- Rb2AgAuH6 (I4/mmm): r²SCAN (remark: doubtful) electron band mass 0.84 m₀
- ReSrO3 (C2/m): r²SCAN electron band mass 1.85 m₀